Calculated properties

r2SCAN on r2SCAN+rVV10 geometries predicts that one triplet O2 molecule in vitreous GeSe₂ (single-cell bottleneck, center-to-nearest-atom distance 2.46 Å in the pristine glass, closest approach 2.88 Å between O and Se) (remark: not checked against measurements; a learned potential made the glass; the search can miss sites where the gas takes an electron or reacts; the top is approximate, as no saddle converged) has a gas permeation barrier, taken as the maximum insertion energy along the easiest path through the glass with respect to the free gas of 0.56 eV and a diffusion barrier (highest point on the lowest-barrier path through the glass, relative to the lowest-energy site) of 0.64 eV.